Computed values

a single Al adatom on bare Si(100), with buckled dimers (p(2×2))
functional: rev-vdW-DF2
remark: the same calculation in r2SCAN+rVV10 missed its lab check on barriers
activation energy for adatom hopping along the easiest direction: 0.355 eV
E$_{d}$ (hopping, second easiest direction): 0.504 eV

F-covered Mo(110) (0.9 F atoms per nm² on the terrace), etch step *MoF2 + *F → MoF3(g) (the Mo is an adatom, and takes F from the terrace), surface unit cell of 1.12 nm²
functional: r²SCAN+rVV10
Mo-F separation at the saddle point (bond formed in the reaction): 2.21 Å
length of the shortest of 3 scissile Mo-F bonds in the transition-state geometry: 2.80 Å
Mo–F separation at the saddle point (longest of 3 bonds broken in the reaction): 4.98 Å
minimum possible magnitude of the TS imaginary frequency: 92 cm⁻¹

monoclinic Ga1 In1 O4 Zn1 in P2/m, No. 10, Mg incorporated on the Zn sublattice (MgZn), ordered-cation model, ground-state structure for each q
functional: r2SCAN
remark: not checked against measurements
relaxation volume in charge state 0: -0.5 Å3
dE_f/dε for biaxial strain in the (001) plane, tension positive, q = 0: -10 meV/%
formation energy change per unit tensile strain under [100] uniaxial stress, defect charge 0: -6 meV/%

tetragonal O4 Si1 Zr1 in I4$_{1}$/amd, No. 141, Al incorporated on the Si sublattice (AlSi), charge -1, atom: Si with 4 O at 1.62 to 1.63 Å, 3.6 Å from the defect
functional: PBEsol ΔSCF on r²SCAN geometries
remark: such values missed their lab check; the frozen core may make Si's shifts 10 to 20% too large
Si 2p core-level shift relative to the perfect crystal: -0.24 eV